formula  space group  system  method  remark  result
Ag$_2$LiO$_6$Sc$_3$  C2/m, #12  -  GGA-PBEsol  -  shear modulus (Hill average) 35.30 GPa; Young's modulus (Hill average) 96.87 GPa; Poisson's ratio (Hill average) 0.372; longitudinal speed of sound in a polycrystal 6.053 km/s; transverse speed of sound in a polycrystal 2.732 km/s
AuCaCoGe$_2$  F222, #22  -  MS1  -  density of states within about 0.4 eV of the Fermi level 0.384 states/eV per atom; spin polarisation near the Fermi level -0.58 %; largest spin moment on one atom 1.597 μB
CGeSi$_2$  I-42d, #122  -  r2SCAN0  -  computed band gap 1.94 eV
Cd3BeSeTe3  R3m  -  r²SCAN  -  mean electron effective mass 0.12 electron masses
La$_2$N$_3$OY$_2$  Pm, #6  -  HSE  -  elastic Debye temperature 491.0 K
KO$_6$SrZr$_2$  P4/mmm, #123  -  OFR2  -  formation energy -2.96 eV per atom
Ba$_3$Cu$_6$MgZn$_2$  C2/m, #12  -  HSE  doubtful  density of states within about 0.4 eV of the Fermi level 0.434 states/eV per atom
H$_6$NaRuY  F-43m, #216  -  GW (G0W0 from r2SCAN)  -  computed band gap 3.95 eV
BiSbSnSr$_2$  P2$_1$/m, #11  -  GGA-PBEsol  -  lowest optical phonon at the zone centre (negative if imaginary) 27.71 cm⁻¹
BaGaNiZn  R3m, #160  -  r²SCAN  -  resistivity from phonons at 300 K (in the basal plane) 24.50 μΩ cm; resistivity from phonons at 300 K (along c) 136.4 μΩ cm; electron-phonon coupling constant λ 0.525; electrons' mean free path at 300 K 5.353 nm
Cu$_3$Ni$_2$Sr  P6/mmm, #191  lattice fixed to that of SrNi$_2$Zn$_3$  BLYP  -  density of states within about 0.2 eV of the Fermi level 0.733 states/eV per atom; largest spin moment on one atom 0.000 μB
AuB4  R-3m  -  TM  -  volume 8.6 Å³ per atom